First-principles data

Mn11Sn8 (space group Pnma), (100) slab by RPBE (remark: on the Mn side of (100), next to Mn) → dissociation barrier of adsorbed N2 (RPBE) 1.11 eV, dissociative adsorption barrier of gas-phase N2 (RPBE) 0.60 eV, final-state energy E_FS for N2 dissociation (adjacent fragments, RPBE) -0.54 eV, N2 dissociation TS energy (RPBE) 0.598 eV
hexagonal Mn3Sn (space group P63/mmc), (10-10) surface by RPBE (remark: on the first side of (10−10), next to Mn) → dissociation barrier of adsorbed N2 (RPBE) 1.26 eV, dissociative adsorption barrier of gas-phase N2 (RPBE) 0.88 eV, N2 dissociation TS energy (RPBE) 0.881 eV